DFT results

Crystal  Symmetry  Case  Method  Remark  Result
amorphous Al2O3 on amorphous InGa3Zn2O8  -  Zn atom (bonded to 5 O at 1.99 to 2.19 Å; 1.2 Å from the defect's centre; 0.9 Å into the amorphous InGa3Zn2O8 from the interface) at a Ga vacancy with added H (charge 0; 1.5 Å into the amorphous InGa3Zn2O8 from the interface) in a stack  r2SCAN ΔSCF on HSE06 geometries  atoms' shifts narrowly missed their lab check; one small model of the interface; includes a wider rearrangement of the stack; atoms move off their sites  Zn 2p BE shift (reference: mean peak position inside the amorphous InGa₃Zn₂O₈, defect absent) 0.29 eV
monoclinic O₂Zr  -  Pd_Zr center, charge +2, spin 1, about C1 symmetry, nucleus: O with 3 Zr at 2.17 to 2.25 Å, 2.61 Å from the atom with the most spin  hybrid DFT (HSE06)  a lower, rearranged state exists  p-projected spin magnetization within the atom's PAW sphere 0.665 electrons
hydroxylated monoclinic HfO₂(-111) slab carrying 2.3 terminal OH groups, 2.3 bridging OH groups and 2.3 H₂O molecules per square nanometer of surface  -  surface O atom (bonded to H and 3 Hf; donating an H bond to O; 1.4 Å below the adsorbate-free surface's top heavy atom) beside reacted hexafluoroacetylacetone (enol) (split into C5HF6O2 (on Hf) and H (on O)), θ = 0.76 nm⁻²  HSE06 ΔSCF on r2SCAN+rVV10 geometries  its lab check passed, but had no case like this; other products may be lower  O 1s binding energy (referenced to the vacuum level of the adsorbate-free surface, calibrated to one measured line) 536.39 eV; O 1s CLS relative to the substrate component 1.66 eV
beta-Ga₂O₃  -  Oᵢ center, spin state with total moment 1 μB for defect charge -1 and 0 μB for defect charge -2, metastable form of the defect at charge -2  DFT (r2SCAN)  one charge is never the lowest (negative U); a lower electronic state was found; the carrier changes its orbital on the way; the host also self-traps holes; from an extrapolated curve; such barriers missed their lab check, and real ones can be far lower  Eb,p (classical, CC diagram, q = -2 before capture) 0.08 eV
Y/P co-substituted anatase TiO₂ with 1 Y and 1 P on the Ti sublattice per 16 f.u.  -  configuration: lowest-energy found, stress: none, space group: Pm  HSE06 on r2SCAN+rVV10 geometries  not checked against measurements  theoretical bandgap 3.65 eV
alpha-cristobalite SiO₂ (101) surface carrying 4.9 × 10¹⁴ single silanols/cm²  -  band of the O-H stretch of weakly hydrogen-bonded OH bonded to Si (3 modes per cell) at the reacting site before the step Mg-O-H* + HfCl4 → Mg-O-HfCl3* + HCl (earlier: MgCp2 binds at O-H and loses Cp as CpH, then H2O replaces the grafted group's Cp with OH, releasing CpH), 1.6 nm² per periodic cell  DFT (PBEsol)  not checked against measurements; other bonds also changed, which the equation doesn't show; rough, from few k-points  IR band intensity per simulation cell (sum over both field directions parallel to the surface) 1900 km/mol
non-crystalline In-Ga oxide of metal composition In:Ga = 1:1  -  O atom (bonded to 1 In and 2 Ga; 2.04 Å from the defect) at an O vacancy (charge +2; the missing O was bonded to 2 In and 1 Ga; nearest metals In at 2.1 Å, In at 2.7 Å, Ga at 3.0 Å, Ga at 3.0 Å and Ga at 3.2 Å)  DFT (r2SCAN)  not checked against measurements; a learned potential made the glass; includes a lasting rearrangement of the glass; without the cell's charged background, about 0.2 eV higher per unit of positive charge; with the core hole its sign may differ  initial-state contribution to the O 1s binding energy shift from the average over O atoms in the defect-free film -0.28 eV; initial-state contribution to the O 1s binding energy shift, referenced to the same atom with no defect present -0.08 eV
zinc-blende GaAs  F-43m  O on As's site next to Si on Ga's site, charge +2, Cs symmetry, local vibrational mode: the 3rd highest of 4  PBEsol at r2SCAN's lattice  -  harmonic frequency calculated in the 64-atom host supercell with one k-point 385 cm⁻¹
a single Cr adatom on Al(100)  -  -  transition-state theory on PBEsol with r2SCAN+rVV10's prefactor  the same calculation in r2SCAN+rVV10 missed its lab check on barriers  site-to-site jump frequency per path along the easiest direction at 25 °C 0.49 s⁻¹; site-to-site jump frequency per path along the easiest direction at 100 °C 200 s⁻¹; site-to-site jump frequency per path along the easiest direction at 250 °C 180000 s⁻¹; site-to-site jump frequency per path along the easiest direction at 400 °C 8.1e+06 s⁻¹
rearranged form of amorphous Al2O3 with F  -  recoil ejection of Al from the surface, kick along the outward normal to the Al atom, which has 3 Al-O and 1 Al-F bonds to the surface and lies 2.74 Å below the highest atom, 1.11 nm² cell at 0 K, one trajectory after a recoil of 20.64 eV  r2SCAN molecular dynamics  a learned potential made the glass  max. Al restoring force 6.56 eV/Å; upward shift of the aluminum atom where the force is largest 1.88 Å; θ_exit (from the surface normal, as the Al comes clear) 3 °; in-plane Ek of the Al recoil as it escapes the surface 0.01 eV; slab kinetic energy as the Al atom clears the surface 1.70 eV; maximum atomic displacement in the slab as the Al atom clears the surface 0.96 Å
C  Fd-3m  nearest-neighbor Al_C–V_C pair, charge -2, spin 1/2, about C2h symmetry, nucleus: C with 3 C at 1.50 to 1.52 Å and 1 Al at 2.02 Å, with the most spin, mean of 4 alike  r2SCAN on HSE06 geometries  in a test radical the isotropic part was over 25% off the all-electron value  A_iso(¹³C) 77.1 MHz; ¹³C anisotropic hyperfine parameter b (A∥ = a + 2b) 20.4 MHz
a shorted capacitor of polar (Pca21) HfO2 (001) between C-ended TaC(111) electrodes  -  8 cation planes thick, rock-salt TaC strained to fit the film, single domain, polarization counted from cubic fluorite  LDA on r2SCAN+rVV10 geometries  the same calculation in HSE06 missed its lab check; an electrode reconstructed; an interface reacted  EC − EF at the interface that the polarisation points towards 3.03 eV; p-type Schottky barrier with polarisation pointing towards the interface 1.40 eV
GaN  -  nearest-neighbor Ca_Ga–P_N pair, charge 0, spin 1/2, about C3v symmetry, nucleus: P with 3 Ga at 2.23 Å and 1 Ca at 2.61 Å, part of the defect and with the most spin  hybrid DFT (HSE06)  the isotropic part lacks core polarization  isotropic hfcc a(³¹P) 102 MHz; ³¹P dipolar HFC A_dip (A∥ = A_iso + 2A_dip) 244 MHz
CoSi₂  Fm-3m  diffusion of interstitial Ar, resting configuration: Ar substitutes for Co and expels it, in Ar gas at 1 bar, ideal dilute solution without compound formation  r2SCAN+rVV10 + harmonic transition-state theory on rescaled r2SCAN geometries and vibrations  not checked against measurements; the small cell strains the saddle, raising its energy; one saddle of the network is mostly a move of host atoms, with an assumed prefactor; an unconverged hop may be higher; a lower path may have been missed  base-10 logarithm of the permeability in atoms per meter per second at 100 °C -126.4; base-10 logarithm of the permeability in atoms per meter per second at 400 °C -62.9; base-10 logarithm of the permeability in atoms per meter per second at 800 °C -33.4
antipolar Pbca-Hf₀.₅Zr₀.₅O₂ with 1.56% O-site vacancies that are not charge-compensated  -  epitaxially strained to the (111) plane of the polar phase at -2% biaxial strain, in its own lowest-energy orientation, single Hf₁₆Zr₁₆O₆₃ SQS  DFT (r2SCAN)  not checked against measurements  shortest pseudocubic lattice parameter 4.997 Å; second-longest pseudocubic lattice parameter 5.037 Å; longest edge of the pseudocubic cell 5.212 Å
ordered Ga₀.₁₂₅Al₀.₈₇₅N  Cm  Sr_Ga center, ordered phase of the alloy  DFT (r2SCAN)  -  unpaired-spin count for q = 0 1; unpaired-spin count for q = -1 0.0
AlH₃Cl(a) → AlH₂Cl(a) + H(a) on the Mo(110) facet  -  -  r2SCAN+rVV10//rev-vdW-DF2  the same calculation in rev-vdW-DF2 missed its lab check; a bond is so stretched that an adsorbate may be little more than its pieces; the path may not begin at the reactant's pose; no saddle was found on the path  activation energy along the proposed path, from the adsorbed reactant 0.05 eV
CH₃(a) → CH₂(a) + H(a) on the Ir(100) facet  -  -  harmonic transition-state theory on rev-vdW-DF2  this method missed its lab check on barriers  decadic logarithm of the forward rate coefficient in s⁻¹ at 200 °C 12.2; decadic logarithm of the forward rate coefficient in s⁻¹ at 300 °C 12.4; decadic logarithm of the forward rate coefficient in s⁻¹ at 400 °C 12.5; base-10 logarithm of the per-site reverse rate constant in s⁻¹ at 300 °C and unit coverages 8.3
monolayer of NbOI₂-type TiOCl₂ containing an uncharged 180° domain wall  -  started between two chains, two walls per 2 cells  r2SCAN+rVV10  not checked against measurements; the wall may be at a saddle, and functionals differ widely  domain wall formation energy (< 0 when stripe domains are lower in energy) -0.42 meV/Å; maximum polar displacement between domain walls normalized to the single-domain value 1
amorphous La2Si2O7  -  reaction Si-O + HCl → Si-Cl + H-O of one molecule with one Si-O bond, at one 1.63 Å bond picked for a low product, with the attacked Si bonded to 4 O, and the leaving O to 1 Si and 3 La at angles of 86°, 89° and 155° to the bond  PBE0-D3(BJ) on r2SCAN+rVV10 geometries  a learned potential made the glass  theoretical electronic gap of the cell at k = 0 before the gas molecule enters 6.68 eV
subsurface interstitial B under the Al-terminated NiAl(100) surface  -  1.5 B atoms/nm², most stable site 2.15 to 4.3 Å deep  BEEF-vdW on rescaled rev-vdW-DF2 geometries  the same calculation in rev-vdW-DF2 missed its lab check on pure metals; the clean slab may be magnetic; run without spin, though it may be magnetic  absorption energy of B relative to BH₃(g) − 3/2 H₂(g) (negative = exothermic) 1.58 eV
MgAl₂O₄ with an amorphous structure  -  one triplet O2 molecule, lowest-energy site in one cell, centered 1.63 Å from the nearest atom of the pristine glass, shortest contact O–Mg 2.37 Å  PBE0-D3(BJ) on r2SCAN+rVV10 geometries  not checked against measurements; a learned potential made the glass; bonds of the glass change; the search can miss sites where the gas takes an electron or reacts  incorporation energy E_inc (free-gas reference, negative means bound) 0.97 eV
interstitial oxygen in amorphous indium zinc oxide (In:Zn = 2:1)  -  at a site where it rests at charge 0 as a peroxide ion, with O bonded to In at 2.21 Å, In at 2.27 Å, In at 2.27 Å, and O bonded to In at 2.09 Å, In at 2.36 Å, In at 2.64 Å, Fermi level at the conduction band minimum, against ½O2  hybrid DFT (HSE06)  a learned potential made the glass; not checked against measurements, and a related check on crystals missed; one site in one model; includes a lasting rearrangement of the glass  formation energy in charge state -2 -0.54 eV
SiHCl₃(ads) → SiCl₃(ads) + H(ads) on RhSi(011) (MnP structure, b < a < c), Si termination, Si precoverage 12.6 nm⁻²  -  slab cell with a surface area of 1.58 nm²  rev-vdW-DF2  this method missed its lab check on clean surfaces' barriers; the search may have missed a lower arrangement of the layer; it binds differently on the clean surface  ΔETS relative to the clean surface (gas-phase reference for both) 0.37 eV